Calculated properties

Formula; Space group; Functional; Remark; Magnetic moment per atom [μB per atom]
DyRhSi; Pnma; r2SCAN; 4f moments left out; 0.0
cubic Hf3SiO8; P-43m; r²SCAN+rVV10; -; 0.0
trigonal Pt2InTe3; P-3m1; r2SCAN; -; 0.0
orthorhombic KLi2P; Pmmn; HSE06; -; 0.0
orthorhombic KVO3 (potassium vanadium trioxide); Pbcm; HSE06; -; 0.0
trigonal Cr5Se6S2; P-3m1; r2SCAN; -; 0.6
orthorhombic Mo3B4; Immm; r2SCAN; -; 0.0
monoclinic AgMn(PO4)2; P2_1/c; r²SCAN+U; -; 0.0
trigonal LaPtI; P-3m1; r2SCAN; -; 0.0
tetragonal Cu4TiS4; I-42m; r2SCAN; -; 0.0
rhombohedral Mo2Fe3Si; R-3m; OFR2; the magnetic order is undecided; 0.0
trigonal PrU2O6; P-3m1; r2SCAN; "4f moments left out; the magnetic order is undecided"; 0.3
tetragonal Fe4Ir; I4/m; r2SCAN; -; 2.4
triclinic Y2Ge2O7 (yttrium digermanate); P-1; r2SCAN; -; 0.0
Rb2Ti4O9; C2/m; r²SCANh; -; 0.0
rhombohedral ordered Ta0.5Nb0.5C; R-3m; r2SCAN; -; 0.0
tetragonal ordered InAs0.5P0.5; P-4m2; HSE06; -; 0.0
cubic BiRhTe; P2_13; r2SCAN; -; 0.0
orthorhombic Ba3Mg4Sn4; Immm; r2SCAN; -; 0.0
monoclinic Pr2MnZrO6; P2_1/c; r²SCAN+U; 4f moments left out; 0.0
orthorhombic Y5In2O2; Imma; r2SCAN; -; 0.0
rhombohedral Mg2B; R-3m; r2SCAN; -; 0.0
orthorhombic SrIrAs2; Cmcm; r2SCAN; -; 0.0
Li3Cu2Zn4; P-3m1; r2SCAN; -; 0.0
Sc3AlO6; Ia-3; HSE06; -; 0.0
orthorhombic MgCd2Se3; Cmc2_1; HSE06; -; 0.0
CaC6; R-3m; r2SCAN; -; 0.0
tetragonal TmMoO4; I4_1/amd; r2SCAN; 4f moments left out; 0.0
SrPbGeO5; P-1; r2SCAN; -; 0.0
orthorhombic Al5Si; Cmmm; r2SCAN; -; 0.0
hexagonal Tl3TaO4; P6_3/m; r²SCANh; -; 0.0
trigonal LaZrSbO6; P312; r2SCAN; -; 0.0